DFT results

Sr2Pd6Si (space group Fm-3m), (111) surface | r²SCAN | surface energy per unit area 1.10 J/m2
Zn₃CdO₄ (space group No. 31), (230) face | r²SCAN+rVV10 | surface energy per unit area 1.26 J/m2
perovskite IrSrO₃, (011) face | r²SCAN | surface energy per unit area 1.19 J/m2
Zr₂O₂Te (space group No. 164), (011̄1) face | r²SCAN | surface energy per unit area 0.35 J/m2